DFT results

When the H interstitial complexed with the H interstitial in magnesium monoxide (MgO) (No. 225) (charge -1, spin 1/2, about D2h symmetry, nucleus: Mg with 2 H at 1.76 Å and 4 O at 2.03 to 2.14 Å, 1.76 Å from the atom with the most spin, mean of 2 alike) is calculated with HSE06 (remark: this charge is never the stable one; the sign means little, as η is near 1), the ²⁵Mg nuclear quadrupole coupling constant is -5.81 MHz and the η_Q is 0.94.